First-principles data

Cr3 Ir1 Nb2 (No. 194) by DFT (r2SCAN) => volume-specific absorption cross-section σ_abs/V of a small sphere in H₂O (400–700 nm) 9.3 μm²/μm³, volume-specific absorption cross-section σ_abs/V of a small sphere in H₂O (700–1350 nm) 3.2 μm²/μm³